First-principles data

Q: What does PBEsol (partly with r2SCAN force constants) + T-matrix give for a substitutional Te atom in C (Fd-3m, no. 227) (in the q = +2 charge state) (remark: not checked against measurements; from a small supercell, whose images affect the defect strongly)?
A: The lowest-lying phonon scattering resonance frequency, phase-shift derived, sharp or broad is 6.5 THz.

Q: What does r2SCAN + T-matrix give for Br replacing C in β-SiC (in the q = +1 charge state) (remark: not checked against measurements; the defect's scattering is probably a little low; a charged defect's resonance can depend on the cell's size)?
A: The lowest-lying phonon scattering resonance frequency, phase-shift derived, sharp or broad is 4.4 THz.

Q: What does HSE06 (partly with r2SCAN force constants) + T-matrix give for interstitial H in zinc-blende GeSi (F-43m) (ordered model, charge +1) (remark: not checked against measurements; the real, disordered material conducts heat much less well; rough, as an atom is too loosely held to be harmonic)?
A: The lowest-lying phonon scattering resonance frequency, phase-shift derived, sharp or broad is 2.3 THz.

Q: What does r2SCAN + T-matrix give for boron vacancies in cubic BAs (in the q = -3 charge state) (remark: not checked against measurements; a lower structure may have been missed; this charge state may not be the stable one)?
A: The lowest-lying phonon scattering resonance frequency, phase-shift derived, sharp or broad is 5.0 THz.

Q: What does HSE06 (partly with r2SCAN force constants) + T-matrix give for Ag on Ga's site in ZnInGaO4 (R3m) (ordered model, neutral) (remark: not checked against measurements; the real, disordered material conducts heat much less well)?
A: The lowest-lying phonon scattering resonance frequency, phase-shift derived, sharp or broad is 2.5 THz.

Task: estimate the r2SCAN + T-matrix result for As replacing O in cubic In2O3 (q = +3, As displaced from the lattice site on relaxation, similar to a vacancy–interstitial complex) (remark: not checked against measurements; the defect's scattering is probably a little low; a charged defect's resonance can depend on the cell's size).
Answer: lowest-lying phonon scattering resonance frequency, phase-shift derived, sharp or broad 1.6 THz

Q: What does PBEsol (partly with r2SCAN force constants) + T-matrix give for Cl on O's site in rutile SnO2 (P42/mnm) (charge +1) (remark: not checked against measurements; the defect's scattering is probably a little low; a charged defect's resonance can depend on the cell's size)?
A: The lowest-lying phonon scattering resonance frequency, phase-shift derived, sharp or broad is 2.2 THz.

Task: estimate the HSE06 (partly with r2SCAN force constants) + T-matrix result for a Ni interstitial defect in α-Al2O3 (charge state +2, 2 unpaired electrons) (remark: not checked against measurements; the defect's scattering is probably a little low; a charged defect's resonance can depend on the cell's size; leaves out scattering by the defect's spin or reorientation).
Answer: lowest-lying phonon scattering resonance frequency, phase-shift derived, sharp or broad 6.0 THz

Q: What does HSE06 (partly with r2SCAN force constants) + T-matrix give for Ta replacing Ga in alpha-Ga2O3 (in the q = +2 charge state) (remark: not checked against measurements; the defect's scattering is probably a little low; a charged defect's resonance can depend on the cell's size)?
A: The lowest-lying phonon scattering resonance frequency, phase-shift derived, sharp or broad is 2.9 THz.

Q: What does r2SCAN + T-matrix give for Ge on B's site in zinc-blende BP (F-43m) (charge +1) (remark: not checked against measurements)?
A: The lowest-lying phonon scattering resonance frequency, phase-shift derived, sharp or broad is 5.1 THz.

Task: estimate the PBEsol (partly with r2SCAN force constants) + T-matrix result for Si replacing Be in wurtzite BeO (charge-neutral) (remark: not checked against measurements; rough, as a distortion around the defect is nearly unstable).
Answer: lowest-lying phonon scattering resonance frequency, phase-shift derived, sharp or broad 2.7 THz

Task: estimate the r2SCAN + T-matrix result for Ba replacing In in zinc blende InP (in the q = -1 charge state) (remark: not checked against measurements; the defect's scattering is probably a little low; a charged defect's resonance can depend on the cell's size; rough, as an atom is too loosely held to be harmonic; its structure depends on the supercell's size).
Answer: lowest-lying phonon scattering resonance frequency, phase-shift derived, sharp or broad 0.70 THz